| formula | system | theory | remark | ¹⁷O QCC (C_Q) [MHz] |
|---|---|---|---|---|
| amorphous In-Zn-O with In:Zn = 1:1 | O atom (bonded to 1 In and 3 Zn; 3.92 Å from the defect) at an O vacancy holding one H (charge -1; as H on metal; the missing O was bonded to 3 In and 1 Zn; nearest metals In at 1.7 Å, In at 2.3 Å, In at 2.5 Å, In at 2.5 Å and Zn at 3.5 Å) | LAK on r2SCAN geometries | such values missed their lab check; a learned potential made the glass; it may ionize in a larger cell; metals trap two of the electrons, and in HSE06 such forms are almost never as stable as charge +1; the sign means little, as η is near 1 | -2.38 |
| amorphous InGaZnO4 of low density (4.75 g/cm³) | O atom (bonded to 2 In, 1 Ga and 1 Zn at 1.88 to 2.45 Å), defect-free, quenched sample 6 | HSE06 on r2SCAN geometries | such values missed their lab check; a learned potential made the glass | -4.49 |
| amorphous In-Ga-O with In:Ga = 3:1 | O atom (bonded to 4 In; to 3 In without the defect; 2.69 Å from the defect) at interstitial H (charge -1; as H on metal; nearest metals In at 1.8 Å, In at 2.1 Å, In at 3.1 Å, In at 3.5 Å and In at 3.7 Å) | HSE06 on r2SCAN geometries | such values missed their lab check; a learned potential made the glass; usually not the lowest form at this charge | 2.80 |
| glassy Ga₂O₃ | O atom (bonded to 2 Ga; to 3 Ga without the defect; 2.88 Å from the defect) at an O vacancy holding one H (charge -1; as H on metal; the missing O was bonded to 3 Ga; nearest metals Ga at 1.6 Å, Ga at 1.9 Å, Ga at 2.4 Å, Ga at 3.2 Å and Ga at 3.5 Å) | HSE06 on r2SCAN geometries | such values missed their lab check; a learned potential made the glass; metals trap two of the electrons, and in HSE06 such forms are almost never as stable as charge +1 | 5.91 |